DFT results

| compound | symmetry | case | functional | calculated band gap E<sub>g</sub> [eV] | experiment |
|---|---|---|---|---|---|
| ZrHfSe<sub>4</sub> | C2/m | [010]–[001] shear strain: +2.25% | r²SCAN | 0.39 | - |
| CdMgPI | P3m1 | +1% (0001) biaxial strain, out-of-plane dimension fixed | PBE+D3(BJ) | 0.44 | - |
| GeSb2Se4 | R-3m | +1.5% biaxial strain in the (0001) plane | GGA-PBEsol | 0.00 | - |
| InB<sub>3</sub>N<sub>3</sub>P | Pmm2 | - | r²SCAN+D3(BJ) | 0.43 | - |
| TaVO5 | I4mm | - | B3LYP | 1.69 | - |
| high-temperature clinoenstatite (MgSiO3) | C2/c | +0.5% uniaxial strain along [100] | HSE06@PBE | 6.34 | unstrained MgSiO3 (enstatite, Pbca): band gap 8.8 eV (300 K, normal-incidence specular reflectance) |
| NiTi<sub>2</sub>TaSi<sub>4</sub> | Pm | - | LAK | 0.00 | - |
| Ga<sub>3</sub>InCu<sub>4</sub>O<sub>8</sub> | P-3m1 | +2% (10-10) biaxial strain | optB88-vdW | 0.45 | - |